DFT results

the product complex of the gas-phase ligand exchange Ni(dmap)2 + AlH3 → NiH(dmap) + AlH2(dmap), singlet; dmap: 1-dimethylamino-2-propoxide | ωB97X-D3(BJ) (remark: spin-contaminated) | Ni-O bond length (bond that breaks during the reaction) 3.47 Å | Mayer bond order for the nickel–oxygen bond that undergoes cleavage in the reaction 0.00 | Al-H bond length (bond that breaks during the reaction) 3.56 Å | Mayer bond order for the aluminum–hydrogen bond that undergoes cleavage in the reaction 0.00 | d(Ni–H) for the bond formed by the reaction 1.47 Å | Ni–H Mayer BO (bond made in the reaction) 1.00
gas-phase NiCl$_2$ + CH$_3$C(O)OH ⟶ Ni(CH$_3$C(O)O)Cl + HCl | ωB97X-D3(BJ) | length of the newly formed Ni–O bond in the first product 1.98 Å | Mayer bond order of the new Ni-O bond in the first product 1.08 | Hirshfeld partial charge on the Ni atom of the first product 0.46 e | H-Cl bond length in the second product (bond formed by the reaction) 1.28 Å | BO_Mayer(H–Cl) of the new bond in product 2 0.99